First-principles data

bare TiN(100), Cl atom (bonded to Ti of the surface) of reacted PCl3 (split into Cl2P (on Ti) and Cl (on Ti)), coverage 0.86 per nm² | r2SCAN ΔSCF on r2SCAN+rVV10 geometries (remark: not checked against measurements; other products may be lower) | Cl 2p3/2 BE shift (after adding the work function of the surface without adsorbates, reference: Cl attached to P in PCl3 vapor) -5.66 eV | Cl 2p3/2 BE shift, initial-state part (adsorbate-free surface WF added, reference: Cl bonded to P in gas-phase PCl3) -3.40 eV | Cl 2p3/2 BE shift due to final-state effects, referenced to Cl bound to P in PCl3 vapor (WF of the adsorbate-free surface added to the BE) -2.26 eV
wurtzite GaN (space group P63mc), Mo on Ga's site, charge +1, spin 1, about C3v symmetry, nucleus: Ga with 4 N at 1.94 to 1.98 Å, 3.27 Å from the atom with the most spin, mean of 3 alike | DD-PBE0 on HSE06 geometries (remark: the isotropic part lacks core polarization) | A_iso(⁶⁹Ga) 33.8 MHz | ⁶⁹Ga anisotropic hyperfine parameter b (A∥ = a + 2b) 2.21 MHz